Simulation summary

Crystal	Space group	Case	Functional	Remark	Result
D022 InPd3	-	+1% biaxial strain in the (110) plane	r2SCAN+SOC	-	density of electronic states g(E) within roughly 0.2 eV on either side of the Fermi level 0.388 states/eV per atom; avg. Fermi velocity v_F 6.803 10⁵ m/s; strain energy E_s 2.030 meV per atom; avg. in-plane stress (+ = tension) 2.030 GPa
ScLaS2	P4/mmm, #123	on the lattice of LaYS2	r2SCAN meta-GGA	-	density of electronic states g(E) within roughly 0.2 eV on either side of the Fermi level 0.711 states/eV per atom; avg. Fermi velocity v_F 5.223 10⁵ m/s; isotropically averaged Drude plasma energy 5.278 eV; basal-plane Drude plasma energy ħω_p 5.279 eV; c-axis unscreened plasma energy 5.277 eV; direction-averaged ρλ 11.00 10⁻¹⁶ Ω m²
Cu4AgZr	F-43m, #216	-	AM05	-	density of electronic states g(E) within roughly 0.2 eV on either side of the Fermi level 0.556 states/eV per atom
Ga2RhMg3	Immm, #71	+1% uniaxial strain along [100]	HSE06 hybrid DFT	doubtful: it relaxed to a cell whose proportions differ from the given one's by over 8%	density of electronic states g(E) within roughly 0.2 eV on either side of the Fermi level 0.361 states/eV per atom; strain energy E_s 0.514 meV per atom; uniaxial stress (tension positive) 0.620 GPa